First-principles data

formula; case; method; remark; thermochemical threshold energy at 0 K [eV]
gas-phase dissociative electron attachment e⁻ + Ga(allyl)Me2 → GaMe2⁻ + allyl; -; ωB97M-V//ωB97X-D3(BJ); not checked against measurements; 1.58
gas-phase dissociative electron attachment e⁻ + OMCTS → C8H23O4Si4⁻ (SMILES [CH2][Si]1(C)O[Si](C)(C)O[Si](C)(C)O[Si](C)(C)O1) + H; parent molecule: octamethylcyclotetrasiloxane; r2SCAN-D4//ωB97X-D3(BJ); not checked against measurements; 2.90
electron-impact cracking of CF3CF=CH2 gas to H⁺ + CF3CFCH + 2e⁻; parent molecule: 2,3,3,3-tetrafluoropropene; ωB97M-V//ωB97X-D3(BJ); -; 18.40
gas-phase ion-pair formation e⁻ + InMe3(PH3) → InMe3⁻ + PH3⁺ + e⁻; -; PBE0-D3(BJ)//ωB97X-D3(BJ); not checked against measurements; 9.81
electron-induced heterolysis HfF3(NH2) → HfF3⁺ + NH2⁻ in the gas phase; -; PBE0-D3(BJ)//ωB97X-D3(BJ); not checked against measurements; 12.02
dissociative attachment (e + PtCl → Pt + Cl⁻, gas phase); -; CCSD(T)//ωB97X-D3(BJ); "not checked against measurements; a ground state's spin is unsure"; -0.27
gas-phase dissociative ionization e⁻ + ZnMe(SiH3) → ZnMe + SiH3⁺ + 2 e⁻; -; B2GP-PLYP-D3(BJ)//ωB97X-D3(BJ); not checked against measurements; 10.94
the gas-phase dissociative electron attachment e⁻ + ScH3 → ScH2⁻ + H; -; PBE0-D3(BJ)//ωB97X-D3(BJ); not checked against measurements; 2.07